{"compound": "Ni3PtAg5", "space_group": "Imm2", "method": "SevenNet-l3i5 (machine-learned potential)", "formation energy per atom [eV atom⁻¹]": 0.17}
{"compound": "trigonal ordered Hf0.8Ti0.2S2", "space_group": "No. 164", "system": "neutral native S interstitial (S_i), 45-site supercell", "method": "rVV10", "calculated energy gap between occupied and unoccupied states [eV]": 0.126}
{"compound": "tetragonal ordered Ta2W0.5Mo0.5(110) surface", "space_group": "No. 123", "system": "4.5-Å-thick slab", "method": "HSE12s+SOC", "work function Φ [eV]": 4.71}
{"compound": "cubic CaYIr4", "space_group": "No. 216", "system": "substitutional Sr on the Y site (SrY), 1/4 substitution", "method": "DFT-r2SCAN", "near-Fermi-level density of states (DOS, window half-width ≈ 0.4 eV) [states/eV per atom]": 0.734}